MACE-MPA-0 (machine-learned potential) run on GeTiO4(100) slab (space group #113), 9.1 Å thick film finished: surface energy = 0.8 J/m2
DFT-PBEsol run on ordered Mg0.2Cd0.2Hg0.6S(100) slab (space group #44), 4.1 Å thick film finished: surface energy = 0.3 J/m2
DFT (r2SCAN) run on β1-NiZn(110) slab (space group #123), 7.5 Å thick film finished: surface energy = 1.9 J/m2
PET-OMat-S (machine-learned potential) run on Ag2CuAl(100) slab (space group #119), 7.7 Å thick film finished: surface energy = 1.1 J/m2